crystal	symmetry	theory	formation energy per atom [eV/atom]	experiment
C$_3$P$_2$S$_3$Ta$_9$	P3m1, trigonal	r2SCAN+rVV10	-0.9	-
Fe$_2$NaO$_4$	P2/m, monoclinic	r2SCAN+U	-1.5	-
zirconium monobromide	P2$_1$/m, monoclinic	DFT-PBE	-0.8	-
Co2HTeO6	P21	DFT-r2SCAN	-1.1	-
Cl$_5$Cs$_2$CuPd	P4/mmm, tetragonal	r2SCAN+rVV10	-1.5	-
BaCa$_2$O$_7$Zr$_2$	Cmc2$_1$, orthorhombic	DFT-r2SCAN	-3.5	-
Al$_7$Cu$_3$Ni$_{10}$	R-3m, rhombohedral	DFT-PBE	-0.5	-
F$_6$HgNa$_2$	Fm-3m, cubic	DFT-r2SCAN	-1.8	-
Br$_4$CrKRb	P2$_1$, monoclinic	r2SCAN+rVV10	-1.5	-
CeTl3	Pm-3m	DFT-r2SCAN	-0.4	formation enthalpy = -42.97 kcal/mol (AuCu3 type, 298 K, DTA)
CuNiO$_2$	C2/m, monoclinic	r2SCAN+U	-1.0	-
Cu$_2$KS$_4$Ta	Ama2, orthorhombic	DFT-r2SCAN	-1.0	-